{"compound": "thermal ALD of Ni2Si on Ni-terminated δ-Ni2Si(100) (axes b < a < c) from Ni(Me-amd)2, then SiCl4, then H2", "system": "doses: 10 Pa for 2 s then 100 Pa for 10 s then 100 Pa for 10 s, with 5 s purges, Me-amd: N,N'-dimethylacetamidinate", "method": "a mean-field microkinetic model on optB88-vdW//rev-vdW-DF2 (worse than guessing on published processes)", "remark": "this model missed its lab check; growth from the precursor alone may be false; the precursor already loosens a ligand as it lands; the model has no sink for the precursor's carbon, so any that stays limits growth; unlimited, CVD-like growth from an endless supply of gas, off the film's composition, with solid C favoured", "net Ni atom uptake per ALD cycle at 400 °C [atoms/nm²]": 130000, "net Si atom uptake per ALD cycle at 400 °C [atoms/nm²]": 1.8}
{"compound": "thermal ALD of NiSi2 on Si-terminated NiSi2(111) from Ni(tmeda)Cl2, then SiHCl3, then H2", "system": "doses: 10 Pa for 2 s then 100 Pa for 10 s then 100 Pa for 10 s, with 5 s purges, tmeda: tetramethylethylenediamine", "method": "a mean-field microkinetic model on RPBE//rev-vdW-DF2 (worse than guessing on published processes)", "remark": "this model missed its lab check; growth from the precursor alone may be false; the model has no sink for the precursor's carbon, so any that stays limits growth; some by-products' volatility is assumed; the precursor may be bound too weakly, as this method favours another spin; saturation is unsure, as dense layers rebuild the surface; self-limited growth, off the film's composition; not yet steady", "net Ni atom uptake per ALD cycle at 400 °C [atoms/nm²]": 0.28, "net Si atom uptake per ALD cycle at 400 °C [atoms/nm²]": 0.00}
{"compound": "thermal ALD of NiSi on Ni/Si-terminated NiSi(111) from Ni(iPr-amd)2, then SiH4", "system": "doses: 10 Pa for 2 s then 100 Pa for 10 s, with 5 s purges, iPr-amd: N,N'-diisopropylacetamidinate", "method": "a mean-field microkinetic model on RPBE//rev-vdW-DF2 (worse than guessing on published processes)", "remark": "this model missed its lab check; growth from the precursor alone may be false; the precursor already loosens a ligand as it lands; the model has no sink for the precursor's carbon, so any that stays limits growth; no growth of NiSi; that may be false, as this functional puts deposition too far uphill", "net Ni atom uptake per ALD cycle at 100 °C [atoms/nm²]": 0.00, "net Si atom uptake per ALD cycle at 100 °C [atoms/nm²]": 0.00, "net Ni atom uptake per ALD cycle at 400 °C [atoms/nm²]": 0.00, "net Si atom uptake per ALD cycle at 400 °C [atoms/nm²]": 0.00}